DFT results

| formula | case | method | remark | free-surface segregation energy from a substitutional site in bulk Al (negative if bound) (solute left where the cleavage finds it) [eV] |
|---|---|---|---|---|
| fcc Al Σ7 (321)[-111] symmetrical tilt boundary containing Cd | solute coverage of one atom per 1.19 nm² | DFT (r2SCAN) | not checked against measurements | -0.61 |